DFT results

Al(CH₃)₃ on the (110) surface of molybdenum precovered with 7.1 CH₃ species per nm² (slab cell with a surface area of 1.12 nm²) was studied in rev-vdW-DF2 (remark: this method missed its lab check on clean surfaces; an adsorbed state may be short-lived; it binds differently on the clean surface), where its change in E_ads with respect to the pristine surface (positive = less strongly bound) equals 1.30 eV. Within RPBE//rev-vdW-DF2, atomic O adsorbed on Rh(111) precovered with 7.6 O per nm² (1.57 nm² cell) (remark: the same calculation in rev-vdW-DF2 missed its lab check on clean surfaces; the search may have missed a lower arrangement of the layer; the clean surface's cell may differ in width) is found to have a change in E_ads with respect to the pristine surface (positive = less strongly bound) of 0.92 eV. Within RPBE//rev-vdW-DF2, Ru(tmm)(CO)3 adsorbed on Ru(0001) precovered with 10.1 O per nm² (1.59 nm² cell, tmm: trimethylenemethane) (remark: the same calculation in rev-vdW-DF2 missed its lab check on clean surfaces; an adsorbed state may be short-lived) is found to have a change in E_ads with respect to the pristine surface (positive = less strongly bound) of 2.17 eV. adsorbed CO₂ on Ir(111) with preadsorbed F at 13.6 atoms/nm² (slab cell with a surface area of 1.03 nm²) was studied in rev-vdW-DF2 (remark: this method missed its lab check on clean surfaces; it binds differently on the clean surface), where its change in E_ads with respect to the pristine surface (positive = less strongly bound) equals -0.58 eV.